When the product complex of the gas-phase reaction Ru(C2H5)Cp(CO)2 + Si(NH2)4 → Ru(NHSi(NH2)3)(C2H5)(CO)2 + CpH (singlet; second reactant: a molecular model of an amino group; surface modeled: silicon nitride) is calculated with PBE0-D3(BJ)//ωB97X-D3(BJ) (remark: not checked against measurements), the ΔH_298 with respect to the isolated reactants is 69.7 kJ mol⁻¹.
We ran r2SCAN+rVV10 on rescaled r2SCAN geometries on the bound N–vacancy pair, with the vacancy on the Os site, in OsAl [Pm-3m, cubic] (remark: not checked against measurements) and found that its base-10 logarithm of the number of vacancies per host atom needed to bind half of the nitrogen atoms at 100 °C is -9.7, its base-10 logarithm of the number of vacancies per host atom needed to bind half of the nitrogen atoms at 400 °C is -5.8 and its base-10 logarithm of the number of vacancies per host atom needed to bind half of the nitrogen atoms at 800 °C is -3.9.
When the vapor-phase conversion of IrCl3 and Si2H6 into IrHCl2 and SiH3SiH2Cl by exchange of ligands is calculated with ωB97X-D3(BJ), the standard entropy of activation at 298 K (p° = 1 bar) on the triplet surface with respect to infinitely separated reactants is -176.6 J/(mol K) and the ZPE correction to ΔH‡ (triplet surface, relative to separated reactants) is 6.9 kJ mol⁻¹.
We ran TASK on O-vacancy defect near the interface of an amorphous HfO2 film on amorphous InGaZn4O7 (distance to interface 1 = 0.6 Å, in a-InGaZn4O7, nearest neighbors 1 × Ga, 1 × Hf, 1 × Zn) (remark: one site in one model; a nearby site is lower; a lower state of another sort isn't counted; includes a wider rearrangement of the stack; not converged with the cell's size; a lower structure may be missing; the same calculation in HSE06 missed its lab check) and found that its effective correlation energy U_eff at charge state +1 is -0.83 eV.
When Co_i in c-Si (charge +1, spin 1, about Td symmetry, nucleus: Si with 4 Si at 2.35 to 2.36 Å, 4.78 Å from the atom with the most spin, mean of 4 alike) is calculated with DD-PBE0 on HSE06 geometries (remark: the isotropic part lacks core polarization), the Si-29 contact hyperfine constant is 2.63 MHz and the axial component b of the ²⁹Si hyperfine tensor (A∥ = a + 2b) is 0.01 MHz.
When the gas-phase reaction SiH2Cl2 → SiHCl + HCl is calculated with RPBE//PBE0-D3(BJ) (remark: the same calculation in ωB97M-V missed its lab check on main-group barriers), the ΔH‡(298 K), single step is 250.1 kJ mol⁻¹.
We ran r2SCAN+rVV10 on SiMe3(NEt2) adsorbed on TiN(111), with a full layer of NH in the places of the next N (adsorbed without dissociation, 1.08/nm²) (remark: an idealized termination) and found that its surface distortion energy is 0.01 eV, its deformation energy of the adsorbate is 0.01 eV, its adsorbate-surface interaction energy E_int at the adsorbed geometry is -0.70 eV and its nonlocal dispersion component of E_ads is -0.55 eV.
We ran LAK on r2SCAN geometries on an O atom (bonded to 2 In and 1 Ga; 3.77 Å from the defect) at an O vacancy holding one H (charge -1; as H on metal; the missing O was bonded to 2 Ga and 1 Zn; nearest metals Zn at 1.6 Å, Ga at 1.8 Å, Ga at 1.9 Å, Zn at 3.2 Å and In at 3.3 Å) in amorphous InGaZnO4 (remark: such values missed their lab check; a learned potential made the glass; it may ionize in a larger cell; metals trap two of the electrons, and in HSE06 such forms are almost never as stable as charge +1) and found that its ¹⁷O quadrupolar coupling constant C_Q is 4.60 MHz.
When reacted SiMe3Cl (split into C3H9Si (on W) and Cl (on W)) on clean W(110) (coverage = 0.88/nm2) is calculated with r2SCAN on r2SCAN+rVV10 geometries (remark: other products may be lower), the work function of the adsorbate-covered surface is 4.12 eV.
We ran r2SCAN+rVV10 on tricarbonyl(2,3-dimethylbutadiene)ruthenium adsorbed on a full inhibitor layer of acetic acid (bound by AcOH → C2H3O2* + ½ H2; 6.7 per nm²), less one molecule per cell, on bare Cu(111) (1.48 nm² cell) (remark: not checked against measurements; the inhibitors move aside, over an unknown barrier) and found that its adsorption energy for molecular (undissociated) adsorption, negative if favourable is -0.63 eV.
We ran r2SCAN+rVV10 on atomic H adsorbed on AlN(0001), with three F for every four top Al atoms (adsorbate loading of 1.00 per nm²) (remark: the slab has an unscreened polarization field; a bond of the surface opens) and found that its shortest adsorbate–surface H–N distance is 1.03 Å.
We ran RPBE//rev-vdW-DF2 on NH3(ads) on δ-Ni2Si(100), Ni termination, axes chosen so that b < a < c (simulation cell of 1.05 nm² in the surface plane) (remark: not checked against measurements) and found that its mean energy of adsorption per adsorbed species at 6.7 nm⁻² (more negative = stronger binding, zero = unbound) is -0.19 eV.
We ran r2SCAN+rVV10 on the etch step *Al + *F → AlF(g) (the Al is an adatom, and takes F from the terrace) on Al(111) with 0.9 F per nm² on its terrace (1.10 nm² cell) (remark: not checked against measurements; a higher saddle may lie on the way) and found that its forward activation energy is 0.05 eV, its reverse barrier from the adsorbed products is 0.26 eV and its Ea,overall (largest rise from any state to a later one, incl. desorption) is 1.21 eV.
We ran r2SCAN+rVV10//rev-vdW-DF2 on the (111) ScSi surface [Cmcm, orthorhombic] (outer planes as cut: Si/Si/Sc/Sc at depths of 0.0/1.7/1.9/2.5 Å, axes: 4.0 × 9.9 × 3.7 Å) (remark: not checked against measurements) and found that its E_surf (at mid-range chemical potentials) is 2.50 J/m^2.
When the gas-phase reaction Si(iBu)F3 → SiHF3 + Me2C=CH2 is calculated with ωB97M(2)//PBE0-D3(BJ) (remark: not checked against measurements), the ΔH_298K for the reaction is 123.9 kJ mol⁻¹.
When gaseous SnH2Me2 (name: dihydridodimethyltin) is calculated with PBE0-D3(BJ)//ωB97X-D3(BJ) (remark: not checked against measurements; the ion is at best metastable), the AEA is -0.64 eV and the vertical detachment energy of the anion is 0.66 eV.